Computed values

1. O vacancy close to the interface between SiO2 and the underlying Si3N4, within a-SiO2, 0.2 Å beyond interface 2, first shell of 2 Si: DFT-HSE06 (remark: one site in one model; the defect moves or rebonds away from this site; this method missed its lab check) isotropic 29Si hyperfine parameter at the most spin-polarized atom in charge state +1 -1336.8 MHz
2. ZnF2(ads) → ZnF(ads) + F(ads) on the Ir(111) surface: rev-vdW-DF2 d_TS(Zn-F), breaking bond 3.63 Å, magnitude of the imaginary frequency at the transition state in the rigid-slab approximation 31 cm⁻¹, Bader charge on the adsorbate in the transition state (net) -0.37 e, ZPE difference between transition state and initial state 0.00 eV